First-principles data

CuPtTe₃ in R3m by PBE with spin-orbit coupling -> mean spin splitting at the Fermi level in PBE 82 meV